- hydroxylated monoclinic ZrO2(-111), with 4.5 bridging OH per nm², HfCl4 adsorbed on a full inhibitor layer of acetylacetone (enol) (bound by Hacac + OH* → C5H7O2* + H2O; 3.0 per nm²), 1.33 nm² cell, gas at 10 Pa: transition-state theory on ωB97M-V//r²SCAN+rVV10 (remark: not checked against measurements; the adsorbed precursor has a lower state, perhaps behind a barrier; with estimated vibrations) lg θ_eq for molecular adsorption at 250 °C, with no reactions considered -9.4
- W (110), bare, tetrakis(dimethylamido)hafnium adsorbed on a full inhibitor layer of diethyl sulfide (bound by Et2S → C2H5S* + C2H5*; 2.7 per nm²), surface cell area 1.48 nm²: optB88-vdW//r²SCAN+rVV10 (remark: not checked against measurements) energy of molecular adsorption, with negative values meaning bound -0.94 eV
- non-crystalline InGaZnO4, In atom (neighbours O at 2.03, 2.08, 2.11 and 2.21 Å; nearest metal Ga at 2.95 Å; 2.33 Å from the defect) at an O vacancy (charge +1; the missing O was bonded to 1 In and 2 Ga; nearest metals Ga at 2.2 Å, In at 2.3 Å, Ga at 2.9 Å, In at 2.9 Å and Zn at 3.6 Å): LAK on r²SCAN geometries (remark: a learned potential made the glass; this form is never the stable one in HSE06) site-projected s spin magnetisation (PAW sphere) 0.059 electrons, atomic p spin population (PAW sphere) 0.057 electrons, d-projected spin population within the atomic PAW sphere 0.016 electrons
- the aqueous cleavage of the Ti-N bond of Ti(OH)3-NH2 (a cluster model of the oxidised surface of a nitride of Ti) by F⁻, 3 further explicit waters, etchant at 1 mol/L, a path on which the metal first binds the new group: r²SCAN-D4/SMD//B3LYP-D4 (remark: this method missed its lab check; the change with temperature is unreliable; the metal has fewer neighbors than in many solids, so may react far more easily than its film; the metal may hold too few waters; ωB97M-V's barriers on metals are below measured ones) decadic logarithm of the Eyring–Polanyi rate per bond in s⁻¹ at 80 °C with etchant at 1 mol dm⁻³ 9.5
- gas-phase ion-pair formation e⁻ + GeEt4 → GeEt3⁺ + C2H5⁻ + e⁻: r²SCAN-D4//ωB97X-D3(BJ) (remark: not checked against measurements) minimum energy thermochemically required for the reaction at 0 K 9.52 eV
- aqueous-phase [Cr(OH)2(H2O)3], square pyramidal, quintet: B3LYP-D4/C-PCM with 12 explicit outer waters mean chromium–oxygen distance for coordinated OH⁻ 2.024 Å, average chromium–water bond length 2.225 Å, number of solute–outer water hydrogen bonds with the solute as donor 8, number of hydrogen bonds accepted from outer-sphere water molecules 6
- the gas-phase dissociative electron attachment e⁻ + Ta(NtBu)(NMe2)2 → Ta(NMe2)2⁻ + NtBu: B2GP-PLYP-D3(BJ)//ωB97X-D3(BJ) (remark: not checked against measurements; spin-contaminated) minimum energy thermochemically required for the reaction at 0 K 6.21 eV
- silicon-I, defect pair of an interstitial oxygen atom and an interstitial nitrogen atom, charge state 0, total spin 1/2, point group approx. Cs: hybrid DFT (HSE06) (remark: this charge is never the stable one) total net spin on nitrogen atoms 0.02 electrons, total net spin on oxygen atoms 0.01 electrons, total net spin on silicon atoms 0.97 electrons
- Mo (110), bare, reaction Ru(tmm)(CO)3 → C7H5O3Ru* + H* (by C-H scission; Ru(tmm)(CO)3 = tricarbonyl(trimethylenemethane)ruthenium) at a full inhibitor layer of bis(dimethylamino)dimethylsilane (bound by SiMe2(NMe2)2 → SiC6H17N2* + ½ H2; 2.0 per nm²), 1.54 nm² supercell, gas pressure 10 Pa: transition-state theory on r²SCAN+rVV10 (remark: not checked against measurements; an unconfirmed saddle; assumes that the H is carried off; the inhibitors move aside, over an unknown barrier; with estimated vibrations) log10 of the net rate per site in s⁻¹ at 150 °C, ignoring competing reactions 4.2, log10 of the net rate per site in s⁻¹ at 250 °C, ignoring competing reactions 4.1, log10 of the net rate per site in s⁻¹ at 350 °C, ignoring competing reactions 3.5
- β-Si3N4(0001) with 6.0 Si-H and 6.0 NH per nm², butanethiol adsorbed, 1.50 nm² cell, gas at 10 Pa: transition-state theory on rev-vdW-DF2//r²SCAN+rVV10 (remark: not checked against measurements) lg θ_eq for molecular adsorption at 250 °C, with no reactions considered -8.3
- amorphous SiBCN with 8% H (modelled as Si28B24N54C8H10), reaction Si-N + NH3 → Si-NH2 + H-N of one molecule with one Si-N bond, at one 1.75 Å bond picked as typical, with the attacked Si bonded to 4 N, and the leaving N to 3 Si at angles of 99° and 125° to the bond: r²SCAN+rVV10 (remark: this method missed its lab check on reaction energies; the glass is a bond-switching model; this glass's gap and easiest reactions may be those of defects; the attacked bond doesn't fully break; the search may have missed a lower form) product-state energy with the free molecule plus empty glass as the zero of energy (negative = more stable) 3.74 eV
- a-InGaZnO (In:Ga:Zn = 5:1:6), O atom (bonded to 2 In, 1 Ga and 1 Zn; to 1 In, 1 Ga and 1 Zn without the defect; 2.73 Å from the defect) at an O vacancy holding one H (charge -1; as H on metal; the missing O was bonded to 1 In, 1 Ga and 2 Zn; nearest metals Zn at 2.0 Å, In at 2.1 Å, Zn at 2.3 Å, Ga at 2.4 Å and Zn at 2.9 Å): DFT (r2SCAN) (remark: such values missed their lab check; a learned potential made the glass; it may ionize in a larger cell; metals trap two of the electrons, and in HSE06 such forms are almost never as stable as charge +1) C_Q(¹⁷O) 3.85 MHz, quadrupolar asymmetry 0.37